First-principles data

* Zn2GeTe4 (I-42m, No. 121): HSE06+D3 magnetic moment per atom 0.0 Bohr magnetons per atom
* U3Pt3Sn4 (I-43d, No. 220): r²SCAN magnetic moment per atom 0.0 Bohr magnetons per atom